Simulation summary

second transition state in the aqueous oxidation of the Si-H bond of SiH(SiH3)2-H (a cluster model of silicon) by H2O2, 6 further explicit waters, etchant at 1 mol/L, multistep oxidation; at this point: H-O forms, Si-H breaks, O-O breaks and H transfer by B3LYP-D4/C-PCM → Si-H distance (bond to the leaving group) 1.552 Å, magnitude of the imaginary frequency 566 cm-1
β-Si3N4, hafnium-magnesium pair (HfSi–MgSi), total magnetic moment 1 μB for q = -1 and 0 μB for q = -2 by HSE06 hybrid DFT (remark: such barriers missed their lab check, and real ones can be far lower) → Marcus capture barrier (hole capture at charge -2) 0.17 eV
cubic CdTe, antimony replacing cadmium (SbCd), total magnetic moment 1 μB for q = +2 and 0 μB for q = +1 by r2SCAN meta-GGA (remark: one charge would lose its carrier to a band; this method missed its lab check) → transition level above valence band (+2/+1) -0.15 eV, transition level below conduction band (+2/+1) 1.33 eV
first transition state in the aqueous cleavage of the Si-O bond of Si(OH)3-OAl(OH)3⁻ (a cluster model of a silicate of Al) by water (helped by H3PO4), 3 further explicit waters, etchant at 1 mol/L, associative path; at this point: Si-O forms and H transfer by ωB97M-V/SMD//B3LYP-D4 → Si-O Wiberg bond order (bond to the leaving group) 0.62, intrinsic atomic orbital charge on the central Si 1.89 e, intrinsic atomic orbital charge on the leaving O -0.95 e, Si-O Wiberg bond order (forming bond) 0.35
RuOF4* + H* → RuOF3* + HF* over Ru(0001) at an H precoverage of 11.8 per nm², slab cell with a surface area of 1.02 nm² by harmonic transition-state theory on rev-vdW-DF2 (remark: this method missed its lab check on clean surfaces' barriers; the barrier may be too low, as DFT didn't follow the whole path; DFT didn't follow the whole path; may be too fast, as any rise to the separated fragments isn't counted) → log10 of the forward rate constant in s⁻¹ (200 °C, per site at unit coverages) 5.2, log10 of the forward rate constant in s⁻¹ (300 °C, per site at unit coverages) 6.7, log10 of the forward rate constant in s⁻¹ (400 °C, per site at unit coverages) 7.8
the reaction AlH(CH3)2* → Al(CH3)2* + H* on Al/Ni-terminated NiAl(110) precovered with 1.2 iPr-amd per nm², 1.64 nm² cell, iPr-amd: N,N'-diisopropylacetamidinate by rev-vdW-DF2 → Al-H distance in the transition state (breaking bond) 2.60 Å, magnitude of the transition state's imaginary frequency (rigid slab) 235 cm-1, net Bader charge on the adsorbate in the transition state 0.03 e, zero-point correction to the forward barrier -0.04 eV
clean GaN(10-10) surface, band of the antisymmetric Ga-N stretch of NH bonded to three Ga (2 modes per cell) at the reacting site after the step H2O(g) → OH* + H* (at two bonded surface atoms (bare Ga and bare N)), 1.3 nm² per periodic cell by DFT (PBEsol) (remark: the product may have lower forms; less sure, as it couples to atoms that were held) → harmonic wavenumber (intensity-weighted mean) 572 cm-1
a-Ta2O5 (4.7 OH/nm²), etch step *Ta + *OH + HF(g) + HF(g) → *Ta-F + HF(g) + H2O(g) (HF turning OH into H2O, with a second HF as the proton's relay), at a site with one Ta that starts bonded to O at 1.88, O at 1.89, O at 1.90, O at 1.91 and O at 2.05 Å, 1.27 nm² cell by transition-state theory on RPBE//r²SCAN+rVV10 (remark: not checked against measurements; a barrierless path may exist; a higher saddle may lie on the way; a lower path may exist; one patch of a glass that a learned potential made; the surface is metastable, as it has a lower form) → log10 of the rate constant of crossing the barrier in s⁻¹ (from the adsorbed state, 25 °C) 2.9, log10 of the rate constant of crossing the barrier in s⁻¹ (from the adsorbed state, 250 °C) 7.3, log10 of the rate constant of crossing the barrier in s⁻¹ (from the adsorbed state, 600 °C) 9.6
otherwise bare AlAs(110), reaction H2(g) + Cl* → H* + HCl(g) (exchange with a surface group; the molecule's H atom bonds to the surface group's Cl atom, and the rest of the molecule stays on the surface) at a surface Al atom, As-H at a neighbouring site, 1.36 nm² periodic surface cell by ωB97M-V//r²SCAN+rVV10 (remark: not checked against measurements) → adsorption energy before reaction (negative if bound) -0.19 eV, reaction energy (from the separated reactants to the separated products) 1.55 eV
amorphous SiO2 with an amorphous Al2O3 overlayer, O atom (bonded to 2 Si at 1.55 to 1.68 Å with an angle of 146°; 2.4 Å from the defect's centre; 6.4 Å into the amorphous SiO2 from the other interface) at an O vacancy (charge +2; 5.9 Å into the amorphous SiO2 from the interface) in a stack by HSE06 ΔSCF (remark: atoms' shifts narrowly missed their lab check; one small model of the interface; includes this model's interface dipole) → core-level O 1s binding-energy shift (relative to the mean line inside the amorphous Al2O3 without the defect) 4.02 eV
first intermediate in the aqueous cleavage of the Si-C bond of Si(OH)2F-CH3 (a cluster model of a low-k organosilicate) by NH2O⁻, 3 further explicit waters, etchant at 1 mol/L, associative path; at this point: adduct by ωB97M-V/SMD//B3LYP-D4 → Si-C Wiberg bond order (bond to the leaving group) 0.75, intrinsic atomic orbital charge on the central Si 1.81 e, intrinsic atomic orbital charge on the leaving C -0.93 e
hydroxylated (0001) surface of α-Al2O3 with OH coverages of 5.1 nm⁻² (terminal) and 5.1 nm⁻² (bridging), surface O atom (bonded to 3 Al; accepting an H bond from O; 2.4 Å below the adsorbate-free surface's top heavy atom) beside intact adsorbed MeOH, at a coverage of 0.73/nm² by r²SCAN+rVV10 (remark: a bond of the surface opens) → shortest bond length O-Al 1.77 Å, longest bond length O-Al 1.90 Å, hydrogen-bond length from H to its acceptor (accepted from O) 1.58 Å
Ge-I, bismuth-phosphorus pair (BiGe–PGe), at the experimental lattice constants, +1 charge state, spin-1/2, near-Cs symmetry by DD-PBE0 on HSE06 geometries (remark: this charge is never the stable one) → net spin on all the Bi atoms 0.11 electrons, net spin on all the Ge atoms 0.70 electrons, net spin on all the P atoms 0.19 electrons
amorphous multicomponent oxide with In, Ga and Zn cations in a mole ratio of 2:3:1, O atom (bonded to 3 Ga at 1.85 to 1.95 Å), defect-free quenched configuration #8 by HSE06 on r²SCAN geometries (remark: such values missed their lab check; a learned potential made the glass) → quadrupole coupling C_Q of ¹⁷O 6.55 MHz
Pd_2 on clean Si(100)-p(2×2) with buckled dimers, most stable structure located, not reacted with the substrate by rev-vdW-DF2 (remark: the same calculation in r2SCAN+rVV10 missed its lab check; an atom lies within the surface) → energy per atom relative to the bulk metal 0.10 eV, binding energy per atom against free atoms (positive if bound) 3.93 eV
m-ZrO2, palladium replacing zirconium (PdZr), total magnetic moment 0 μB for q = 0 and 1 μB for q = -1 by HISS (remark: from an extrapolated curve; such barriers missed their lab check, and real ones can be far lower) → classical capture barrier from the configuration-coordinate curves (electron capture at charge 0) 0.94 eV